1. YPdAl [P21/m]: DFT (r2SCAN) number of 4d electrons per yttrium atom in filled states 2.0, occupied Y 4d band center relative to the Fermi level -2.35 eV, number of 4d electrons per palladium atom in filled states 9.3, occupied Pd 4d band center relative to the Fermi level -3.79 eV, number of 3p electrons per aluminum atom in filled states 2.3, occupied Al 3p band center relative to the Fermi level -2.68 eV
2. KTa3O6(TeO3)2 [Pbcm]: DFT (r2SCAN) number of 3p electrons per potassium atom in filled states 6.0, normalized first moment of the occupied K 3p projected density of states about the VBM -11.62 eV, number of 5d electrons per tantalum atom in filled states 2.3, normalized first moment of the occupied Ta 5d projected density of states about the VBM -3.74 eV, number of 5s electrons per tellurium atom in filled states 1.4, normalized first moment of the occupied Te 5s projected density of states about the VBM -7.80 eV
3. cubic Na6O9S2 [Fm-3m]: DFT (r2SCAN) number of 3p electrons per sulfur atom in filled states 1.2, normalized first moment of the occupied S 3p projected density of states about the VBM -7.77 eV, number of 2p electrons per oxygen atom in filled states 5.0, normalized first moment of the occupied O 2p projected density of states about the VBM -4.04 eV
4. Mn2RuTe6 [P-31m]: r2SCAN+rVV10 number of 3d electrons per manganese atom in filled states 5.5, occupied Mn 3d band center relative to the Fermi level -3.39 eV, number of 4d electrons per ruthenium atom in filled states 7.5, occupied Ru 4d band center relative to the Fermi level -2.09 eV, number of 5s electrons per tellurium atom in filled states 1.9, occupied Te 5s band center relative to the Fermi level -11.38 eV
5. cubic Bi12Pt4Sr [Im-3]: r2SCAN+rVV10 number of 5d electrons per platinum atom in filled states 9.0, occupied Pt 5d band center relative to the Fermi level -3.70 eV, number of 6s electrons per bismuth atom in filled states 1.9, occupied Bi 6s band center relative to the Fermi level -11.14 eV, number of 6p electrons per bismuth atom in filled states 3.2, occupied Bi 6p band center relative to the Fermi level -3.15 eV
6. Ag4TeCl2 [Cc]: r2SCAN+rVV10 number of 4d electrons per silver atom in filled states 9.9, normalized first moment of the occupied Ag 4d projected density of states about the VBM -3.49 eV, number of 5s electrons per tellurium atom in filled states 1.8, normalized first moment of the occupied Te 5s projected density of states about the VBM -11.15 eV, number of 5p electrons per tellurium atom in filled states 4.6, normalized first moment of the occupied Te 5p projected density of states about the VBM -2.50 eV
7. tetragonal Sn4Ag3CuSr2 [P-4m2]: DFT (r2SCAN) number of 5p electrons per tin atom in filled states 3.3, occupied Sn 5p band center relative to the Fermi level -2.49 eV
8. Zr10CuSn7 [P-31m]: DFT (r2SCAN) number of 4d electrons per zirconium atom in filled states 3.2, occupied Zr 4d band center relative to the Fermi level -1.65 eV, number of 3d electrons per copper atom in filled states 9.7, occupied Cu 3d band center relative to the Fermi level -3.23 eV, number of 5s electrons per tin atom in filled states 1.3, occupied Sn 5s band center relative to the Fermi level -7.75 eV
9. rhombohedral Cu2KAsBr6 [R-3]: r2SCAN+rVV10 number of 3p electrons per potassium atom in filled states 6.0, normalized first moment of the occupied K 3p projected density of states about the VBM -13.34 eV, number of 3d electrons per copper atom in filled states 9.8, normalized first moment of the occupied Cu 3d projected density of states about the VBM -0.77 eV, number of 4s electrons per arsenic atom in filled states 2.0, normalized first moment of the occupied As 4s projected density of states about the VBM -10.38 eV
10. orthorhombic AlZn2SrGe [Imm2]: DFT (r2SCAN) number of 3d electrons per zinc atom in filled states 10, occupied Zn 3d band center relative to the Fermi level -7.73 eV, number of 3p electrons per aluminum atom in filled states 2.8, occupied Al 3p band center relative to the Fermi level -3.51 eV, number of 4s electrons per germanium atom in filled states 1.5, occupied Ge 4s band center relative to the Fermi level -8.89 eV
11. hexagonal SnAl5Ca5 [P-6m2]: DFT (r2SCAN) number of 3p electrons per aluminum atom in filled states 2.7, occupied Al 3p band center relative to the Fermi level -2.54 eV, number of 5s electrons per tin atom in filled states 1.7, occupied Sn 5s band center relative to the Fermi level -6.94 eV, number of 5p electrons per tin atom in filled states 4.1, occupied Sn 5p band center relative to the Fermi level -1.46 eV
12. monoclinic AlGaNb2 [P2_1/m]: DFT (r2SCAN) number of 4d electrons per niobium atom in filled states 4.3, occupied Nb 4d band center relative to the Fermi level -2.09 eV, number of 4s electrons per gallium atom in filled states 1.0, occupied Ga 4s band center relative to the Fermi level -7.49 eV, number of 4p electrons per gallium atom in filled states 2.3, occupied Ga 4p band center relative to the Fermi level -3.27 eV
13. orthorhombic Ag2BaSiO4 [I222]: DFT (r2SCAN) number of 4d electrons per silver atom in filled states 9.8, normalized first moment of the occupied Ag 4d projected density of states about the VBM -2.95 eV, number of 5p electrons per barium atom in filled states 5.9, normalized first moment of the occupied Ba 5p projected density of states about the VBM -12.33 eV, number of 3p electrons per silicon atom in filled states 0.9, normalized first moment of the occupied Si 3p projected density of states about the VBM -5.24 eV
14. YRh2Ge [I4/mmm]: DFT (r2SCAN) number of 4d electrons per yttrium atom in filled states 2.2, occupied Y 4d band center relative to the Fermi level -3.21 eV, number of 4d electrons per rhodium atom in filled states 8.4, occupied Rh 4d band center relative to the Fermi level -2.65 eV, number of 4s electrons per germanium atom in filled states 1.4, occupied Ge 4s band center relative to the Fermi level -9.37 eV
15. orthorhombic Mg2LaGeN [Cmcm]: DFT (r2SCAN) number of 4p electrons per germanium atom in filled states 4.2, occupied Ge 4p band center relative to the Fermi level -2.46 eV, number of 2p electrons per nitrogen atom in filled states 4.4, occupied N 2p band center relative to the Fermi level -3.04 eV
16. rhombohedral Sc7BCl12 [R3]: DFT (r2SCAN) number of 3d electrons per scandium atom in filled states 1.6, normalized first moment of the occupied Sc 3d projected density of states about the VBM -3.08 eV, number of 2p electrons per boron atom in filled states 2.8, normalized first moment of the occupied B 2p projected density of states about the VBM -1.84 eV, number of 3p electrons per chlorine atom in filled states 5.5, normalized first moment of the occupied Cl 3p projected density of states about the VBM -5.68 eV
17. tetragonal Bi3Ba4NaO [I4/mcm]: r2SCAN+rVV10 number of 2p electrons per oxygen atom in filled states 5.3, normalized first moment of the occupied O 2p projected density of states about the VBM -3.09 eV
18. SrCa3Mn3TiO12 [Amm2]: r2SCAN+U number of 3d electrons per manganese atom in filled states 4.8, normalized first moment of the occupied Mn 3d projected density of states about the VBM -4.44 eV, number of 3d electrons per titanium atom in filled states 2.0, normalized first moment of the occupied Ti 3d projected density of states about the VBM -3.74 eV, number of 2p electrons per oxygen atom in filled states 5.1, normalized first moment of the occupied O 2p projected density of states about the VBM -2.65 eV
19. tetragonal In6CoBa [P4/mmm]: DFT (r2SCAN) number of 5p electrons per barium atom in filled states 5.9, occupied Ba 5p band center relative to the Fermi level -14.10 eV, number of 3d electrons per cobalt atom in filled states 7.7, occupied Co 3d band center relative to the Fermi level -2.30 eV, number of 5s electrons per indium atom in filled states 1.1, occupied In 5s band center relative to the Fermi level -5.86 eV
20. TlZnBr3 [P1]: r2SCAN+rVV10 number of 6s electrons per thallium atom in filled states 2.0, normalized first moment of the occupied Tl 6s projected density of states about the VBM -3.27 eV, number of 6p electrons per thallium atom in filled states 0.8, number of 3d electrons per zinc atom in filled states 10, normalized first moment of the occupied Zn 3d projected density of states about the VBM -5.66 eV, number of 4p electrons per bromine atom in filled states 5.5
21. triclinic Al2CaSi2O8 [P-1]: DFT (r2SCAN) number of 3p electrons per aluminum atom in filled states 0.7, normalized first moment of the occupied Al 3p projected density of states about the VBM -3.18 eV, number of 3p electrons per silicon atom in filled states 0.9, normalized first moment of the occupied Si 3p projected density of states about the VBM -4.11 eV, number of 2p electrons per oxygen atom in filled states 5.2, normalized first moment of the occupied O 2p projected density of states about the VBM -2.32 eV
22. tetragonal CuLaCa2Ba [P4/mmm]: DFT (r2SCAN) number of 5p electrons per barium atom in filled states 6.0, occupied Ba 5p band center relative to the Fermi level -14.51 eV, number of 5d electrons per lanthanum atom in filled states 2.7, occupied La 5d band center relative to the Fermi level -1.10 eV, number of 4f electrons per lanthanum atom in filled states 0.1, occupied La 4f band center relative to the Fermi level -1.29 eV
23. CaAg3Al2 [P6/mmm]: DFT (r2SCAN) number of 4d electrons per silver atom in filled states 9.8, occupied Ag 4d band center relative to the Fermi level -5.48 eV, number of 3p electrons per aluminum atom in filled states 2.7, occupied Al 3p band center relative to the Fermi level -3.02 eV
24. AcSiS3 [P21/c]: r2SCAN+rVV10 number of 6d electrons per actinium atom in filled states 1.7, number of 5f electrons per actinium atom in filled states 0.4, normalized first moment of the occupied Ac 5f projected density of states about the VBM -2.35 eV, number of 3p electrons per silicon atom in filled states 2.4, number of 3p electrons per sulfur atom in filled states 4.6, normalized first moment of the occupied S 3p projected density of states about the VBM -2.44 eV